Calculated properties

When Ba6NiPt in P-31c, no. 163 is calculated with DFT (r2SCAN), the quadrupole coupling size (Ni) is 0.619 MHz, the highest NQR line (Ni) is 0.310 MHz, the field gradient Vzz (Pt) is -1.05 ×10²¹ V/m² and the field gradient's asymmetry (Pt) is 0.00.
When RuIrZn6 in Pmm2, no. 25 is calculated with DFT (r2SCAN), the quadrupole coupling size (Ir) is 117 MHz and the highest NQR line (Ir) is 59.1 MHz.
We ran DFT (r2SCAN) on Sc3Au2In3 in P-62m, no. 189 and found that its quadrupole coupling size (Au) is 97.5 MHz and its highest NQR line (Au) is 48.8 MHz.
When CsAuSiSe3 in C2/m is calculated with r2SCAN+rVV10, the quadrupole coupling size (Au) is 692 MHz and the highest NQR line (Au) is 346 MHz.
We ran DFT (r2SCAN) on NbNi3Au2 in Cmmm, no. 65 and found that its quadrupole coupling size (Au) is 42.7 MHz and its highest NQR line (Au) is 21.4 MHz.
When Sc3RuIr2Ge3 in Amm2, no. 38 is calculated with DFT (r2SCAN), the quadrupole coupling size (Ir) is 323 MHz and the highest NQR line (Ir) is 165 MHz.
We ran DFT (r2SCAN) on LaAu4Cd2 in I4/mmm and found that its quadrupole coupling size (Au) is 135 MHz, its highest NQR line (Au) is 67.4 MHz and its field gradient Vzz (Cd) is -0.20 ×10²¹ V/m².
We ran r2SCAN+rVV10 on Tl2PbHgCl4 in C2/m, no. 12 and found that its quadrupole coupling size (Hg) is 23.5 MHz and its highest NQR line (Hg) is 12.8 MHz.